At the r2SCAN meta-GGA level, zirconia [#29] (remark: doubtful) shows an average electron effective mass of 1.90 m_0. At the GGA-PBE level, Li₈TiO₆ [#148] (remark: doubtful) shows an average electron effective mass of 3.99 m_0. According to DFT-LDA, a 2D form of SbNbC₂ (uniaxial strain of -1.2% in the sheet plane, transverse to the shortest primitive vector) has an average electron effective mass of 0.26 m_0. According to r2SCAN meta-GGA, a sheet of AlPN2 (+1.6% biaxial strain in its plane) has an average electron effective mass of 0.28 m_0. According to PBE+D3, 21R-silicon carbide ((11-20) plane strained biaxially by +1.5%, remaining dimensions unchanged) has an average electron effective mass of 0.52 m_0. Measurements on unstrained SiC (phase not stated) find an electron mass of 0.6 m_e. According to GGA-PBE, K2PdC2 [P-3m1] (-0.75% biaxial strain in the (10-10) plane) (remark: doubtful) has an average electron effective mass of 0.36 m_0. According to r2SCAN meta-GGA, Mg5Zn2O7 [C2/m] has an average electron effective mass of 0.34 m_0. At the rSCAN level, ordered MoS₀.₅Se₁.₅ [#156] (ε_biax = +1% in the (0001) plane) shows an average electron effective mass of 0.67 m_0. According to GGA-PBEsol, enargite-type copper thiophosphate (remark: doubtful) has an average electron effective mass of 0.24 m_0. At the PBEsol+D3(BJ) level, silver bromide [#216] ((001) plane strained biaxially by +1.5%, remaining dimensions unchanged) shows an average electron effective mass of 0.17 m_0. As measured, unstrained AgBr (Fm-3m) has an electron mass of 0.29 m_e. According to GGA-PBE, tantalum pentoxide [#25] (uniaxially strained by -1.5% along [100], zero transverse strain) has an average electron effective mass of 0.57 m_0. According to GGA-PBE, NaBiSeTe [#160] has an average electron effective mass of 0.15 m_0. According to GGA-PBEsol, Sn3TeSe3S2 [R3] has an average electron effective mass of 0.28 m_0. At the GLLB-SC level, Pb₂SbBr [#156] (ε_biax = +0.75% in the (0001) plane) shows an average electron effective mass of 0.39 m_0. At the GGA-PBE level, ordered Cs₀.₅Li₀.₅Ta₀.₅Nb₀.₅O₃ [#160] shows an average electron effective mass of 1.05 m_0. At the GGA-PBEsol level, ScY₂AlO₆ [#146] (same cell size and shape as ScIn₂AlO₆) shows an average electron effective mass of 1.57 m_0.